Calculated properties

Compound, Symmetry, Theory, Result
HfZrO4, I-4m2, r²SCAN, density 6.51 g/cm³; energy above competing phases 41 meV/atom; cohesive energy 7.63 eV/atom
CsAg3S2, P-3m1, r²SCAN, formation energy -0.5 eV/atom
Ge4SiS6, Cc, a fit to the RPA's screening (on r²SCAN's bands), inverse range of the screening 1.20 Å⁻¹
ordered W0.75Mo0.25(1 0 0), Pm-3n, r²SCAN, surface energy 3.5 J/m2